Simulation summary

Q: What does PBE give for the (110) surface of Ti2Rh (I4/mmm)?
A: The surface energy is 2.11 J/m2.

Measurements on CuAsSe2 (phase not stated) find a formation enthalpy of -73.8 kJ/mol (298 K, EMF).
Q: What does r2SCAN+rVV10 give for CuAsSe2 (Pnma)?
A: The energy of formation is -0.14 eV/atom.

Task: estimate the r²SCAN result for CH3/Si5/H with an electron density of 9×10¹² cm⁻² under 2% compressive strain.
Answer: Stark shift of the gap -41 meV and capacitance-equivalent thickness 1.76 nm

Task: estimate the r²SCAN result for interstitial O in Ba3Gd2Lu2O9 (R3).
Answer: binding energy of one added O atom -0.01 eV, volume that one added O atom takes up 6.2 Å³ and change of the cell's net moment with one O atom added 0.00 μB

Q: What does RPBE give for a (001) slab of Ta3Ir2Pd7 intermetallic (C2/m)?
A: The adsorption energy of H by RPBE is -0.17 eV, the adsorption energy of OH by RPBE is -0.90 eV and the adsorption energy of H less that of OH by RPBE is 0.73 eV.

Task: estimate the r2SCAN+rVV10 result for LiYTe2 (lithium yttrium telluride) (P3m1).
Answer: energy above competing phases 29 meV/atom

Task: estimate the HSE06+D3 result for thorium nitride bromide (P4/nmm).
Answer: energy of formation -2.19 eV/atom

Task: estimate the r2SCAN+rVV10 result for a (010) slab of marcasite-type nickel diselenide.
Answer: surface energy 0.69 J/m2

Task: estimate the VASP (RPBE) result for Cu on Ir(111) at +2% strain and 110 °C.
Answer: d-band centre -2.06 eV, lowest exchange energy with the second layer 0.77 eV, M-CO stretch of atop CO 401 cm⁻¹ and CO coverage 0.010 ML

Task: estimate the r2SCAN+rVV10 result for a (0001) slab of calcium iodide (P-3m1).
Answer: surface energy 0.09 J/m2

Q: What does LDA against the same mixture give for Pt2In3 intermetallic (P-3m1) (compare: mixture)?
A: The energy in LDA above the mixture of its competing phases is 1 meV per atom.

Q: What does HSE06+D3 give for beta-lead dioxide?
A: The net moment is 0.00 μB/atom.

In the lab, CaZnOS (P63mc) shows a density of 3.66 g/cm³ (hexagonal, calculated from lattice parameters).
Task: estimate the r2SCAN+rVV10 result for CaZnOS (P63mc).
Answer: density 3.74 g/cm³, energy above competing phases 9 meV/atom and cohesive energy 4.57 eV/atom

Q: What does r²SCAN give for L21 Ni2HfGa?
A: The shear modulus is 39 GPa and the Young's modulus is 108 GPa.

Task: estimate the VASP (PBE, half hole) result for HO–Si(O)(O)–NH–Si(O)–CH3 dimers at +0.5% strain.
Answer: Si 2p shift of the left atom 3.02 eV and Si 2p shift of the right atom 1.43 eV

Task: estimate the VASP (HSE06 on PBE+U geometries) result for Ba in 10 nm of Ga21In15N36.
Answer: level above the valence edge 1.071 eV, barrier to electron capture 0.0424 eV, log10 of the SRH lifetime -9.55 s and internal quantum efficiency at 1000 A/cm² 0.644 %

Task: estimate the PBE result for H2N–Si(O)(O)–Si–PH2 dimers at −0.5% strain.
Answer: strain and crowding energy 0.62 eV per dimer and ionisation energy 4.20 eV

Q: What does VASP (PBE+U) give for Mo(100)|ZnO|MnO|MnO?
A: The work function is 3.03 eV, the ordering energy is 44.9 meV, the film's stress is -0.503 N/m and the work of separation is 3.11 J/m².

Q: What does r²SCAN give for AcMgSi (P4/nmm)?
A: The net moment is 0.26 μB/atom.

Task: estimate the r²SCAN result for H at an interstitial site (H_i) in PuNiSi3 (plutonium nickel silicide) (I4mm).
Answer: binding energy of one added H atom -0.75 eV, volume that one added H atom takes up 2.8 Å³ and change of the cell's net moment with one H atom added 0.47 μB

Task: estimate the r2SCAN+rVV10 result for a (0001) slab of TlScSe2 (thallium scandium selenide) (P6_3/mmc) (another cut) (remark: may be polar).
Answer: surface energy 0.83 J/m2

Q: What does r2SCAN+rVV10 give for BaTaO2N (P4/mmm)?
A: The volume is 13.7 Å³/atom.

Q: What does PBE give for a (10-11) slab of ThAu2 intermetallic (P6/mmm)?
A: The surface energy is 1.00 J/m2.

Task: estimate the r²SCAN result for Pa2NiIn4Sb2 (protactinium nickel indium antimonide) (I4/mmm).
Answer: energy of formation -0.35 eV/atom